| compound | theory | remark | result |
|---|---|---|---|
| PrOI (001) (P4/nmm) on a Ge (100) (Fd-3m) substrate, coincidence cell 3 | r²SCAN+rVV10 | - | work of interfacial separation 0.237 J m⁻²; shortest distance across the interface 3.47 Å; interfacial dipole -0.377 eV |
| Fm-3m TiN(100) on P-3m1 Mg3Sb2(0001) | r²SCAN+rVV10 | - | shortest distance across the interface 2.15 Å; interfacial dipole -0.103 eV |
| BN (0001) (P63/mmc) on an InAs (110) (F-43m) substrate | r²SCAN+rVV10 | - | work of interfacial separation 0.246 J m⁻²; shortest distance across the interface 3.39 Å; interfacial dipole -0.246 eV |
| TaSi2 (10-10) (P6422) on a CaZrO3 (001) (Pnma) substrate | r²SCAN+rVV10 | this method failed a lab check: work of separation | work of interfacial separation 1.78 J m⁻² |
| Zr (0001) (P63/mmc)/Ga2S3 (010) (Cc) contact | r²SCAN+rVV10 with HSE06 band edges | this method failed a lab check: a barrier's change between two metals on one substrate | barrier height ΦBn 1.39 eV; barrier height ΦBp 1.59 eV |
| Nb (110) coating on Sc2O3 (110) | r²SCAN+rVV10 with HSE06 band edges | - | barrier height ΦBn 1.53 eV |
| NbIr3 (100) (Pm-3m) on a MgSe2 (100) (Pa-3) substrate | r²SCAN+rVV10 | this method failed a lab check: work of separation | work of interfacial separation 2.84 J m⁻² |
| Fddd InOF(101) on Imma SiB3(010) | r²SCAN+rVV10 | - | work of interfacial separation 2.37 J m⁻²; shortest distance across the interface 1.43 Å; interfacial dipole -0.629 eV |